Ca substituting for La in LiLa2FeO6 in R-3 (1 in 8) was studied in M05-2X (remark: not the ground state), where its theoretical E_LUMO − E_HOMO equals 0.000 eV, its total spin magnetic moment of the cell equals 13 Bohr magnetons and its maximum local spin moment equals 3.230 Bohr magnetons.
Within vdW-DF3-opt2, rhombohedral Ti4SnTe8 in R-3m is found to have a theoretical E_LUMO − E_HOMO of 0.000 eV.
Si on the Al site (Si_Al) (next to 4 P) in rhombohedral InAl3P3Sb in R3m (1 out of 12) was studied in HSE, where its theoretical E_LUMO − E_HOMO equals 0.000 eV.
Fe on the Sn site (Fe_Sn) in orthorhombic SrSnO3 in Pnma (1 out of 8) was studied in GGA-PBEsol, where its theoretical E_LUMO − E_HOMO equals 0.230 eV.
Within sX-LDA, Sb on the Bi site (Sb_Bi) in tetragonal In2PBi in I-42d (1 out of 8) (remark: doubtful: the k-points may have missed a band edge, or a crossing of bands) is found to have a theoretical E_LUMO − E_HOMO of 0.059 eV.
The neutral Mo vacancy (V_Mo) in rhombohedral Mg3MoO6 in R3 (cell size N_atoms = 70) was studied in DD-RSH-CAM, where its theoretical E_LUMO − E_HOMO equals 4.043 eV, its total spin magnetic moment of the cell equals 6 Bohr magnetons and its maximum local spin moment equals 0.861 Bohr magnetons.
Within rMS-RPBEl, As on the Se site (As_Se) in trigonal Sn3SeTe2 in P-3m1 (1 out of 4) is found to have a theoretical E_LUMO − E_HOMO of 0.000 eV.
Mg on the In site (Mg_In) (site 2 of 4) in triclinic In4Ga3P3Sb4 in P1 (1 out of 8) was studied in GGA-PBEsol, where its theoretical E_LUMO − E_HOMO equals 0.000 eV.
Within HISS, rhombohedral Sb4Te3 in R-3m is found to have a theoretical E_LUMO − E_HOMO of 0.132 eV.
Sb on the Ge site (Sb_Ge) (site 1 of 5) in trigonal Sn5Ge5Si2 in P3m1 (1 out of 15) was studied in HSE, where its theoretical E_LUMO − E_HOMO equals 0.000 eV.
Within r²SCAN, Pd on the Cu site (Pd_Cu) in stannite-type Cu2HgSiTe4 (1 out of 8) is found to have a theoretical E_LUMO − E_HOMO of 0.000 eV.
Within GGA-PBEsol, substitutional bromine on the arsenic site in SC16 gallium arsenide (sublattice concentration 1/16) is found to have a theoretical E_LUMO − E_HOMO of 0.000 eV.
Neutral antisite Sb on the S sublattice (Sb_S) (next to 1 Cu and 1 S) in monoclinic Rb2Ba3Cu2Sb2S10 in C2/m (cell size N_atoms = 38) was studied in HSE, where its theoretical E_LUMO − E_HOMO equals 0.813 eV, its total spin magnetic moment of the cell equals 1 Bohr magnetons and its maximum local spin moment equals 0.234 Bohr magnetons.
Within r²SCAN, Pb substituting for Sn in Ag2ZnSnS2Te2 in Fmm2 (1 in 4) is found to have a theoretical E_LUMO − E_HOMO of 0.000 eV.
Within DFT-LDA, Zr2TiSn2Se10 in C2/m is found to have a theoretical E_LUMO − E_HOMO of 0.000 eV.
Ga on the Sn site (Ga_Sn) (next to 1 C) in triclinic Sn3Si5C2Ge6 in P1 (1 out of 6) was studied in optB88-vdW, where its theoretical E_LUMO − E_HOMO equals 0.000 eV.
I on the Se site (I_Se) in rock-salt SnSe (1 out of 16) was studied in HSE, where its theoretical E_LUMO − E_HOMO equals 0.000 eV.
Ti substituting for Fe (site 2 of 2) in FeSi2 in Cmce (1 in 8) was studied in GGA-PBEsol, where its theoretical E_LUMO − E_HOMO equals 0.018 eV.
Within PBEsol+U, Co substituting for Al in RuAl2 in Fddd (1 in 16) (remark: doubtful: the moment doesn't fit the electron count, so bands are partly filled on this k-mesh) is found to have a theoretical E_LUMO − E_HOMO of 0.000 eV.
trigonal GaAl2AsSb2 in P3m1 was studied in N12, where its theoretical E_LUMO − E_HOMO equals 0.000 eV.
P on the Ge site (P_Ge) in kesterite-type Cu2ZnGeTe4 (1 out of 4) was studied in HSE, where its theoretical E_LUMO − E_HOMO equals 0.000 eV.
P on the Se site (P_Se) (next to 3 Cd and 1 Zn) in monoclinic Cd3Zn5S5Se3 in Pm (1 out of 6) was studied in HSE, where its theoretical E_LUMO − E_HOMO equals 0.000 eV.
Within SG4, Ag on the Zn site (Ag_Zn) (site 1 of 2) in monoclinic Sr2Zn2As3 in C2/m (1 out of 12) is found to have a theoretical E_LUMO − E_HOMO of 0.000 eV.
trigonal SrRhO6At in P312 was studied in PBE0, where its theoretical E_LUMO − E_HOMO equals 2.222 eV.
The neutral O vacancy (V_O) in rhombohedral OsTlO3 in R-3 (cell size N_atoms = 40) was studied in rMS-RPBEl (remark: doubtful: the cells may be in different spin or electronic states, so their differences needn't come from the stated change), where its theoretical E_LUMO − E_HOMO equals 0.000 eV.
Within r²SCAN, Bi on the Pt site (Bi_Pt) (site 1 of 3) in tetragonal PtS in P4_2/m (x_Bi = 12.5%) is found to have a theoretical E_LUMO − E_HOMO of 0.000 eV.
P on the Se site (P_Se) (site 1 of 3) in trigonal ZrSn4S7Se3 in P3m1 (1 out of 9) was studied in HSE06+D3(BJ), where its theoretical E_LUMO − E_HOMO equals 0.000 eV.
Fe substituting for Ge in ScGeNbO6 in P42nm (25% Fe) was studied in mTASK, where its theoretical E_LUMO − E_HOMO equals 0.481 eV.
Within HSE, Mo on the vanadium site (Mo_V) in hexagonal HfV6Ge6 in P6/mmm (1 out of 18) is found to have a theoretical E_LUMO − E_HOMO of 0.000 eV.
Within r2SCAN+rVV10, Sn on the In site (Sn_In) (site 2 of 4) in trigonal In4Ga2AsSb5 in P3m1 (1 out of 12) is found to have a theoretical E_LUMO − E_HOMO of 0.000 eV.
Au on the Cd site (Au_Cd) (site 1 of 3) in monoclinic Cd3Zn2S4Te in C2 (1 out of 9) was studied in HSE, where its theoretical E_LUMO − E_HOMO equals 0.000 eV.
Sn on the Sb site (Sn_Sb) (site 4 of 4) in orthorhombic Ga5AlAs2Sb4 in Pmm2 (1 out of 8) was studied in vdW-DF, where its theoretical E_LUMO − E_HOMO equals 0.000 eV.